Formula & System & Method & Remark & Highest occupied level of the slab (before the step, relative to vacuum) [eV] & Lowest unoccupied level of the slab (before the step, relative to vacuum) [eV] & Change in the cell's outward dipole (at the transition state, from the surface before the step) [e Å] & Hirshfeld charge of the reacting Ta atom (at the transition state) [e] \\
\hline
α-cristobalite SiO$_2$(101) at a hydroxyl coverage of 4.9 nm⁻² (one OH per silanol Si) & reaction O-Ta(NtBu)(NEtMe)2* + H2O → O-Ta(NtBu)(NEtMe)(OH)* + HNEtMe (co-reactant's ligand exchange; following O-H* + Ta(NtBu)(NEtMe)3 → O-Ta(NtBu)(NEtMe)2* + HNEtMe; the grafted Ta is bonded to one O of the surface), simulation cell of area 1.63 nm² & r2SCAN+rVV10 & the reference surface relaxed to a lower form & -5.30 & -0.99 & -0.14 & 0.90 \\